First-principles data

Within r2SCAN on r2SCAN+rVV10 geometries, an isolated slab with 6 metal-atom layers built from bulk ferroelectric Pca21 HfO2 in the (111) orientation (polar axis [001], (1×2) slab, 2 OH⁻/H⁺ adsorbed on the positive/negative faces and 1 Hf-site Si per 90 Å² cell, dopants in the first cation layer of the positively polarized face) (remark: not checked against measurements) is found to have a Si solution energy E_sol (α-cristobalite as source, monoclinic HfO2 as by-product) of 0.617 eV per Si.
An O atom (bonded to 3 Ga at 1.83 to 1.94 Å) in amorphous In-Ga-Zn oxide (In:Ga:Zn = 1:4:1) (defect-free, quenched sample 8) was studied in HSE06 on r2SCAN geometries (remark: such values missed their lab check; a learned potential made the glass), where its ¹⁷O quadrupole coupling constant (C_Q) equals 6.04 MHz.
Bi/Al(111) (single adatom, B step, triangular microfacet) was studied in DFT-PBEsol, where its total-energy difference, adatom at the base of the step minus adatom on the terrace equals -0.415 eV.
Within r2SCAN on r2SCAN+rVV10 geometries, the reaction Hf-O + NH3 → Hf-NH2 + H-O of one molecule with one Hf-O bond in amorphous-phase Hf2Si2O5N2 (a single bond of length 2.24 Å selected for low TS energy, target Hf bound to 6 O, departing O bound to 1 Si plus 2 Hf at 98° and 142° from the bond) (remark: barely checked against measurements; a learned potential made the glass; other bonds change too; probably about 0.2 eV too low, to judge by coupled cluster on molecules; the search is unsure in glasses with a metal; includes a lasting rearrangement of the glass) is found to have a transition-state energy relative to the gas-phase molecule and pristine glass of 0.00 eV.